Computed values

Task: estimate the DFT-HSE06 result for a Ru interstitial in silicon (Si) (charge +1, spin 1/2, about D2d symmetry, nucleus: Si with 4 Si at 2.35 Å, 5.95 Å from the atom with the most spin, mean of 4 alike).
Answer: atomic spin population (Voronoi partitioning) 0.005 electrons and net p-electron spin within the atom's projector augmented-wave sphere 0.002 electrons

Task: estimate the PBEsol on HSE06 geometries result for Mn at the Si position in beta-silicon nitride (charge 0, spin 3/2, about Cs symmetry, nucleus: Si with 4 N at 1.69 to 1.74 Å, 2.97 Å from the atom with the most spin, mean of 2 alike).
Answer: atomic spin population (Voronoi partitioning) 0.023 electrons

Task: estimate the DFT-HSE06 result for N at the O position next to Ga at the Si position in low quartz (silica) (charge -1, spin 1/2, about C1 symmetry, nucleus: Si with 3 O at 1.62 to 1.63 Å and 1 N at 1.69 Å, 1.69 Å from the atom with the most spin).
Answer: atomic spin population (Voronoi partitioning) 0.019 electrons, net s-electron spin within the atom's projector augmented-wave sphere -0.005 electrons, net p-electron spin within the atom's projector augmented-wave sphere -0.004 electrons and N<sub>d</sub>↑ − N<sub>d</sub>↓ in the atom's PAW sphere 0.012 electrons

Q: What does DFT-HSE06 give for interstitial Ti in monoclinic HfO2 (space group P21/c) (charge -1, spin 1/2, about C1 symmetry, nucleus: Hf with 7 O at 2.10 to 2.30 Å and 1 Ti at 2.51 Å, 2.51 Å from the atom with the most spin)?
A: The atomic spin population (Voronoi partitioning) is 0.070 electrons, the net p-electron spin within the atom's projector augmented-wave sphere is 0.001 electrons and the N<sub>d</sub>↑ − N<sub>d</sub>↓ in the atom's PAW sphere is 0.068 electrons.